P substituting for Al at the (211) twin boundary in θ-CuAl2, solute coverage of 1.36 nm⁻²
functional: DFT-r2SCAN
remark: not checked against measurements; may include another fault beside the boundary
segregation energy relative to the equivalent site in bulk CuAl2 (negative if bound), most stable site: -0.34 eV